Simulation summary

Within DFT-HSE06, NaCl-type BaO (under +1.5% shear between [001] and [110]) (remark: doubtful) is found to have a hole eff. mass (directional harmonic avg.) of 0.963 m0.

Within DFT-r2SCAN, Li4HF3 [Pm-3m] (remark: doubtful: the differences between the cells may be largely numerical noise or rounding) is found to have a hole eff. mass (directional harmonic avg.) of 2.082 m0.

Be4CdTe5 [I-4m2] was studied in WC, where its hole eff. mass (directional harmonic avg.) equals 0.315 m0.

Within DFT-PBEsol, Cd4ZnS5 [R3m] is found to have a hole eff. mass (directional harmonic avg.) of 0.304 m0.